Simulation summary

crystal, space group, case, expt., functional, remark, result
boron nitride, F-43m, complex of C substituting for N and C substituting for B, -, DFT-r2SCAN, -, E_bind (positive means attraction) for C_B^{+} + C_N^{0} → (C_B–C_N)^{+} 1.31 eV; E_bind (positive means attraction) for C_B^{+} + C_N^{-} → (C_B–C_N)^{0} 2.05 eV
lanthanum orthoniobate, I41/a, "neutral Nb vacancy, Nb-rich", -, DFT-r2SCAN, ends as O on Nb's site beside a vacancy of O, formation energy E_f 13.85 eV
lead titanium oxide, P21/m, -, -, r2SCAN+rVV10, -, area-normalized exfoliation energy 26.9 meV/Å^2; layer exfoliation energy (ΔE_exf) 59 meV per atom; single-layer ionization energy (IE) 5.09 eV
carborundum, P3m1, "neutral Si vacancy, Wyckoff 1b, x = 1/3, y = 2/3, z = 0.2, under silicon-rich conditions", -, DFT-r2SCAN, -, unrelaxed defect formation energy 8.37 eV; change in total magnetic moment 0.0 μB
SnGe7Te8, R3m, "(01-15) surface, ending in Sn over 3 Ge, from the bulk band edges", -, DFT-HSE06, -, electron affinity (EA) 3.79 eV
indium gallium zinc oxide, P2/m, "complex of a Zn vacancy and Sn substituting for In, ordered alloy phase", -, DFT-HSE06, the host may rearrange around Sn_In–v_Zn(+1); Sn_In–v_Zn can rearrange into a lower defect; the host may rearrange around v_Zn(0), E_bind (positive means attraction) for Sn_In^{+} + V_Zn^{0} → (Sn_In–V_Zn)^{+} 0.08 eV
layered monoclinic germanium(IV) selenide, -, electron self-trapping, -, r2SCAN+rVV10, -, self-trapping energy 0.03 eV; Ec − Et 0.73 eV; energy cost of the lattice distortion 0.70 eV
Al4SnO7, Pmn21, Nd substituting for Sn, -, r2SCAN with HSE06 band edges, further charges may be stable, "ZPL energy for hole capture by the 0 charge state 3.52 eV; relaxation energy for hole capture in charge state 0 1.52 eV; ⟨ħω⟩ (h⁺ capture, initial q = 0) 45 meV; lower limit on the Huang–Rhys factor for hole capture by a center of charge 0 33.9; classical hole capture barrier from the configuration coordinate diagram (initial charge 0) 0.66 eV; vertical emission energy for radiative hole capture by the 0 state 2.00 eV"
Cu2MgSiSe4, Pmn21, Si vacancy, -, DFT-HSE06, further charges may be stable, charge-state transition level (2+/+) referenced to the VBM 0.36 eV; charge-state transition level (2+/+) under the CBM 1.81 eV; charge-state transition level (+/−) referenced to the VBM 0.67 eV; charge-state transition level (+/−) under the CBM 1.51 eV; charge-state transition level (−/2−) referenced to the VBM 1.18 eV; charge-state transition level (−/2−) under the CBM 1.00 eV
zinc-blende GaAs, F-43m, S on As's site next to a vacancy of As, -, DFT-HSE06, S_As–v_As(-1) can rearrange into a lower defect; the host may rearrange around S_As–v_As(-1); S_As–v_As can rearrange into a lower defect, net magnetic moment of the defect with charge -1 1 μB
gamma-Y2Si2O7, P21/c, -, "density = 4.04 g/cm³ (γ, theoretical (X-ray) density)", DFT-r2SCAN, -, E_hull 0.0 meV per atom; E_coh 6.91 eV atom⁻¹; crystallographic density Dx 4.05 g/cm3
Zr3AsN, Cmcm, "(100) face, outermost layer Zr3AsN, subsurface Zr3AsN", -, DFT-r2SCAN, -, Δz of surface N (positive away from the slab center) -0.32 Å; Δz of surface Zr (positive away from the slab center) -0.11 Å; Δz of surface As (positive away from the slab center) 0.17 Å